| Formula | Space group | System | Theory | Mean atomic volume [Å³/atom] |
|---|---|---|---|---|
| VNbS4 | No. 65 | - | DFT (LDA) | 17.9 |
| Li4CaB2O6 | No. 58 | under biaxial strain of -1.5% in the (100) plane | DFT (PBE) | 10.1 |
| InSeBr | Pnma | - | PBE+D3(BJ) | 31.1 |
| Cd3MnTe4 | No. 25 | under biaxial strain of +3% in the (001) plane | DFT (r2SCAN) | 34.8 |